First-principles data

| compound | space group | system | functional | remark | result |
|---|---|---|---|---|---|
| short-circuited TiN(111)/Hf0.5Zr0.5O2(001)/TiN(111) capacitor with a polar Pca2_1 film and Ti-terminated electrodes | - | 8 cation planes thick, ordered alloy, rock-salt TiN strained to fit the film, abrupt single-domain model, polarization counted from cubic fluorite, polarized from bottom to top, with one added O atom between cation planes 1 and 2 from the bottom, one per 79 Å², neutral cell, planes counted from the interface that the polarization points away from | r²SCAN+rVV10 | not checked against measurements; the film became distorted at an interface | defect-induced band shift relative to the Fermi level in cation plane 7 0.08 eV; defect-induced band shift relative to the Fermi level in cation plane 8 0.02 eV |
| cubic diamond (C) | - | Na substitutional, charge 0, spin 3/2, about Td symmetry | PBEsol on HSE06 geometries | such values missed their lab check; not corrected for spin contamination; values under 150 MHz may be the supercell's | zero-field splitting D (spin-spin part only) 0.00 MHz; size of the zero-field splitting E (spin-spin part only) 0.00 MHz |
| a-InZnO (In:Zn = 5:1) | - | In atom (bonded to 5 O at 2.05 to 2.22 Å), defect-free, quenched sample 7 | r²SCAN with semicore states | such values missed their lab check, which had only other elements; a learned potential made the glass | quadrupole coupling C_Q of ¹¹⁵In -236 MHz |
| strontium replacing hafnium paired with a vacancy of oxygen at the 180-degree domain wall on (100) in polar orthorhombic (Pca21) Hf0.5Zr0.5O2 | - | with the tetragonal pattern reversed and the polar layers in register, cations ordered in planes that alternate along c, charge 0, defect at (0, 0, 0) and (0.25, -0.25, 0.25) of the non-polar parent's cell, 3-fold O site, one defect per 51 Å² of wall, wall moving with oxygen crossing the cation plane | r²SCAN+rVV10 | not checked against measurements | barrier for the same area of wall without the defect 0.112 eV |
| ordered Hf0.5Zr0.5O2 | Pc | pair made of substitutional Y on the Hf site and substitutional W on the Hf site, polar orthorhombic phase, Hf and Zr in alternate (001) planes, charge -1, spin 1, about C1 symmetry | r²SCAN on HSE06 geometries | - | net spin on all the Hf atoms 0.03 electrons; net spin on all the O atoms 0.42 electrons; net spin on all the W atoms 1.47 electrons; net spin on all the Y atoms 0.00 electrons; net spin on all the Zr atoms 0.07 electrons |
| gas-phase ligand exchange between MoF6 and In(CH3)3 to form Mo(CH3)F5 and In(CH3)2F | - | - | ωB97X-D3(BJ) (ωB97X-V for some structures) | - | activation entropy at 298 K and 1 bar (from separated reactants, singlet path) -186.4 J/(mol K); zero-point contribution to the activation enthalpy (from separated reactants, singlet path) 7.5 kJ/mol |
| the gas-phase protolysis Hf(CH3O)(NH2)3 + NH3 → Hf(NH2)4 + CH3OH | - | - | transition-state theory with Eckart tunneling on PW6B95-D3(BJ)//ωB97X-D3(BJ) | the same calculation in ωB97M-V missed its lab check on rates | log10 of the rate constant in cm³ molecule⁻¹ s⁻¹ (100 °C, high-pressure limit) -20.6; log10 of the rate constant in cm³ molecule⁻¹ s⁻¹ (200 °C, high-pressure limit) -19.0; log10 of the rate constant in cm³ molecule⁻¹ s⁻¹ (300 °C, high-pressure limit) -18.0; log10 of the rate constant in cm³ molecule⁻¹ s⁻¹ (400 °C, high-pressure limit) -17.2 |
| Al3Ti | I4/mmm | Mn diffusing by the vacancy mechanism, starting from Mn on Al's site and a vacancy of Al, whose lowest pair has Mn moved to Ti's site | RPBE on r²SCAN geometries | the same calculation in r2SCAN missed its lab check; a lower, disordered structure isn't counted; an upper bound | activation energy of diffusion at a fixed vacancy concentration 0.76 eV |
| the aqueous cleavage of the Si-O bond of Si(OH)3-OH by water (helped by ethylenediamine) | - | 3 further explicit waters, etchant at 1 mol/L, associative path | ωB97M-V/SMD//B3LYP-D4 | this method missed its lab check | Gibbs energy of the reactant complex relative to the separated reactants (25 °C) 1.6 kJ/mol; Gibbs energy of the first transition state relative to the separated reactants (Si-O forms and H transfer, 25 °C) 51.3 kJ/mol; Gibbs energy of the intermediate relative to the separated reactants (adduct, 25 °C) 32.6 kJ/mol; Gibbs energy of the second transition state relative to the separated reactants (Si-O breaks and 2 H transfers, 25 °C) 51.3 kJ/mol; Gibbs energy of the product complex relative to the separated reactants (25 °C) 1.8 kJ/mol |
| cubic Y2O3 | Ia-3 | pair made of substitutional Al on the Y site and substitutional Al on the Y site, charge 0, C1 symmetry, atom: the defect's Al with the shorter distance to its nearest O, with 4 O as neighbours | r2SCAN | the structure may be metastable in r2SCAN | single-atom (Einstein) wavenumber (stiffest axis, with all other atoms held) 459 cm-1; single-atom (Einstein) wavenumber (middle axis, with all other atoms held) 429 cm-1; single-atom (Einstein) wavenumber (softest axis, with all other atoms held) 399 cm-1 |
| amorphous mixed oxide of indium, gallium and zinc in the atomic proportions 2:3:1 | - | Ga atom (bonded to 5 O at 1.85 to 2.32 Å), defect-free, quenched sample 4 | r²SCAN with semicore states | such values missed their lab check; a learned potential made the glass | quadrupole coupling C_Q of ⁷¹Ga 22.7 MHz |
| w-Al0.67Sc0.33N(0001) capacitor (Mo(110) electrodes, shorted, V = 0) | - | 8 cation planes thick, ordered alloy with zigzag chains of the rarer cation, bcc Mo strained to fit the film, abrupt single-domain model, with 1/3 N removed and 1/3 O added for each outermost cation at its top interface, at the bottom electrode | r²SCAN+rVV10 | this method missed its lab check; includes any change in the interface's bonding | change in the electron barrier on polarization switching (pointing away from the electrode minus toward it) -0.42 eV; effective screening length -0.017 Å |
| indium on the hafnium site near the interface of a-HfO2 on a-InGa3Zn2O8 | - | 0.4 Å into the amorphous HfO2 from interface 1, at a site bonded to 6 O | HISS | one site in one model; involves a charge at which the stack's own anions bond to each other; not converged with the cell's size; the same calculation in HSE06 missed its lab check | effective correlation energy U (charge 0) -0.80 eV |
| a-InZnO (In:Zn = 2:1) | - | O atom (bonded to 3 In and 1 Zn; 3.62 Å from the defect) at an O vacancy holding one H (charge +1; as H on metal; the missing O was bonded to 1 In and 2 Zn; nearest metals Zn at 1.9 Å, In at 1.9 Å, Zn at 2.4 Å, In at 3.4 Å and In at 3.5 Å) | LAK on r²SCAN geometries | such values missed their lab check; a learned potential made the glass; the sign means little, as η is near 1 | quadrupole coupling C_Q of ¹⁷O -0.96 MHz |
| 2×1-reconstructed clean Ge(001) | - | reaction GeH3SiH3(g) → GeH3* + SiH3* (dissociative adsorption; the two halves go to facing atoms of two dimer rows) at whichever two nearby dimer atoms give the lowest path (bare Ge and bare Ge), 2.56 nm² cell | rev-vdW-DF2//r²SCAN+rVV10 | not checked against measurements | adsorption energy before reaction (negative if bound) -0.51 eV; reaction energy (from the separated reactants to the product) -1.24 eV; reaction energy (from the separated reactants to the product, at the best site found) -1.61 eV |
| Si vacancy with added 3 H near the interface of amorphous SiO2 on amorphous InGaZnO4 | - | 1.8 Å into the amorphous SiO2 from interface 1 | TASK | one site in one model; a metastable level in HSE06; includes a wider rearrangement of the stack; the same calculation in HSE06 missed its lab check | transition level above valence band of amorphous InGaZnO4 (+3/+2) 1.20 eV; transition level above valence band of amorphous InGaZnO4 (+1/0) 0.20 eV |